First-principles data

We ran r2SCAN on monoclinic Zr2W2N3 (C2/m, no. 12) (+0.8% uniaxial strain along [100]) and found that its D(E) averaged from about 0.2 eV below to about 0.2 eV above EF is 0.241 states/eV per atom, its strain energy is 0.837 meV atom⁻¹ and its σ (uniaxial, tension positive) is 2.485 GPa. When HgO (P63mc) is calculated with WC, the D(E) averaged from about 0.2 eV below to about 0.2 eV above EF is 0.089 states/eV per atom. When trigonal ErCu2As2 (P-3m1, no. 164) (on the lattice of UCu2As2) is calculated with PBEsol, the D(E) averaged from about 0.2 eV below to about 0.2 eV above EF is 1.492 states/eV per atom, the spin polarization near the Fermi level is -65.47 % and the largest local spin magnetic moment μ_spin is 2.601 μ_B. When orthorhombic Hf2Ni2SiGe3 (Amm2, no. 38) is calculated with PBEsol, the D(E) averaged from about 0.2 eV below to about 0.2 eV above EF is 0.313 states/eV per atom.